Calculated properties

An As_S center in ordered InSe₀.₇₅S₀.₂₅ (space group P3m1) (1 in 4) was studied in PBE+D3(BJ) (remark: doubtful: the moment doesn't fit the electron count, so bands are partly filled on this k-mesh), where its net spin moment of the cell equals 0.556 μB and its largest spin moment on one atom equals 0.065 μB.
A P_O center in anatase-type ZrO₂ (space group I4₁/amd) (1 in 20) was studied in r2SCAN+rVV10, where its net spin moment of the cell equals 1 μB and its largest spin moment on one atom equals 0.399 μB.
Within GGA-PBEsol, a neutral Pb vacancy (site 4 of 5) in Pb5HfTi4O15 (space group Cm) (25-atom cell) (remark: doubtful) is found to have a net spin moment of the cell of 0.306 μB and a largest spin moment on one atom of 0.052 μB.
Within PBE+D4, a S_Cl center in Ca₂H₂ClBr (space group P4mm) (1 in 4) is found to have a net spin moment of the cell of 1 μB and a largest spin moment on one atom of 0.391 μB.
Ge substituting for Sb (next to 1 Ga and 3 In) in In2Ga3As3Sb2 (space group P1) (1 in 6) was studied in r²SCAN (remark: doubtful: the moment doesn't fit the electron count, so bands are partly filled on this k-mesh), where its net spin moment of the cell equals 0.764 μB and its largest spin moment on one atom equals 0.092 μB.
A S_As center in wurtzite AlAs (space group P6₃mc) (1 in 18) was studied in SCAN (remark: doubtful), where its net spin moment of the cell equals 0.200 μB and its largest spin moment on one atom equals 0.004 μB.
A C_N center (next to 1 Al and 3 Ga) in ordered Ga₀.₅Al₀.₅N (space group P3m1) (under -2% of biaxial strain in the (0001) plane, 1 in 18) was studied in PBE+D3(BJ) (remark: doubtful: the moment doesn't fit the electron count, so bands are partly filled on this k-mesh), where its net spin moment of the cell equals 0.778 μB and its largest spin moment on one atom equals 0.114 μB.
A Sb_S center in a sheet of MoS₂ (12.5% Sb) was studied in GGA-PBE, where its net spin moment of the cell equals 1 μB and its largest spin moment on one atom equals 0.172 μB.
A Cu_Zn center in ordered Mg₀.₈Zn₀.₂O (space group R3̄m) (1 in 4) was studied in revPBE+D3(BJ), where its net spin moment of the cell equals 1 μB and its largest spin moment on one atom equals 0.673 μB.
A Ga_Se× center (site 1 of 2) in gamma-GaSe (under +2% of biaxial strain in the (0001) plane, 28-atom cell) was studied in r2SCAN+rVV10, where its net spin moment of the cell equals 1 μB and its largest spin moment on one atom equals 0.091 μB.
Within GGA-PBEsol, a C_N center (site 2 of 4) in ordered Ga₀.₂₅Al₀.₇₅N (space group Pm) (1 in 16) is found to have a net spin moment of the cell of 0.999 μB and a largest spin moment on one atom of 0.275 μB.
Within GGA-PBEsol, a neutral N interstitial in cubic Hf3N4 (space group I-43d) (28-atom cell) is found to have a net spin moment of the cell of 1 μB and a largest spin moment on one atom of 0.145 μB.
A Sb_Si center (site 2 of 4) in Si₆CGe₅ (space group Pmm2) (1 in 12) was studied in WC (remark: doubtful), where its net spin moment of the cell equals 0.448 μB and its largest spin moment on one atom equals 0.102 μB.
A Nᵢ× center in ordered In₀.₂Al₀.₈N (space group R3̄m) (40-atom cell) was studied in mBJ, where its net spin moment of the cell equals 1 μB and its largest spin moment on one atom equals 0.267 μB.
Within GGA-PBEsol, W substituting for Nb in Li2TaNbO6 (space group R3) (1 in 4) (remark: doubtful) is found to have a net spin moment of the cell of 0.333 μB and a largest spin moment on one atom of 0.090 μB.
A C_N center (site 4 of 4) in GaAl₅N₆ (space group R3) (4.17% C) was studied in GGA-PBEsol, where its net spin moment of the cell equals 0.999 μB and its largest spin moment on one atom equals 0.276 μB.
A neutral I vacancy (next to 1 Au and 2 Li) in LiAgAu2I8 (space group P-1) (24-atom cell) was studied in PBE+D3(BJ), where its net spin moment of the cell equals 0.936 μB and its largest spin moment on one atom equals 0.190 μB.
A Se_Cl center in ScCl₃ (space group R3̄) (under +1.5% of biaxial strain in the (0001) plane, 1 in 24) was studied in PBE+D3(BJ), where its net spin moment of the cell equals 1 μB and its largest spin moment on one atom equals 0.542 μB.
A neutral Si vacancy (site 1 of 2) in SnSi3O8 (space group Immm) (36-atom cell) was studied in TPSS, where its net spin moment of the cell equals 3.932 μB and its largest spin moment on one atom equals 0.500 μB.
Within GGA-PBEsol, a Pb_In center in ordered In₀.₅Ga₀.₅Se (space group P6̄m2) (1 in 8) (remark: doubtful: the moment doesn't fit the electron count, so bands are partly filled on this k-mesh) is found to have a net spin moment of the cell of 0.716 μB and a largest spin moment on one atom of 0.105 μB.
A neutral Si vacancy (site 3 of 5) in GeSi5N8 (space group Pm) (28-atom cell) was studied in DFT-LDA (remark: doubtful: the moment doesn't fit the electron count, so bands are partly filled on this k-mesh), where its net spin moment of the cell equals 3.854 μB and its largest spin moment on one atom equals 0.930 μB.
Pb substituting for Al in AlN (space group Fm-3m) (1 in 27) was studied in GGA-PBE, where its net spin moment of the cell equals 0.923 μB and its largest spin moment on one atom equals 0.282 μB.
Within GGA-PBEsol, a V_O× center in rutile (TiO₂) (under -1% of biaxial strain in the (001) plane, 48-atom cell) (remark: doubtful: the moment doesn't fit the electron count, so bands are partly filled on this k-mesh) is found to have a net spin moment of the cell of 1.317 μB and a largest spin moment on one atom of 0.180 μB.
A Mn_Ru center (next to 1 Ge, 6 Ru and 6 Si) in ordered RuGe₀.₂₅Si₀.₇₅ (space group R3) (25% Mn) was studied in r²SCAN (remark: doubtful: the moment doesn't fit the electron count, so bands are partly filled on this k-mesh), where its net spin moment of the cell equals 3.35 μB and its largest spin moment on one atom equals 3.036 μB.